Computed values

| Compound | Space group | Method | Result |
|---|---|---|---|
| BaAgSn₃ | I4mm, no. 107 | r2SCAN | average net Bader charge per Ba atom 1.30 e; average net Bader charge per Ag atom -0.52 e; average net Bader charge per Sn atom -0.26 e |
| Ba3Zn4Al4 | I-43m | r2SCAN | average net Bader charge per Ba atom 1.13 e; average net Bader charge per Zn atom -1.19 e; average net Bader charge per Al atom 0.34 e |